Calculations on a neutral Pt-on-In antisite (Pt_In) in tetragonal Pt6AgIn (P4/mmm) (simulation box of 32 atoms) with DFT (PBEsol) yield a DOS within ~0.4 eV of EF of 0.888 states/eV per atom.
Calculations on Mo replacing Cr (Mo_Cr) in L12 CrNi3 (Pm-3m) (sublattice concentration 1/8) with r2SCAN meta-GGA yield a DOS within ~0.4 eV of EF of 1.136 states/eV per atom, a degree of spin polarisation around EF of 56.75 %, a total spin magnetic moment of the cell of 17.09 Bohr magnetons and a largest single-site spin moment (m_max) of 2.772 Bohr magnetons.
With TPSS, we obtain for In replacing W (In_W) in trigonal TaWS2Se2 (P3m1) (sublattice concentration 1/4) a DOS within ~0.4 eV of EF of 0.560 states/eV per atom.
Calculations on orthorhombic BaSrAu4Al2Sn2 (Imma) with r2SCAN meta-GGA (remark: doubtful) yield a DOS within ~0.4 eV of EF of 0.407 states/eV per atom.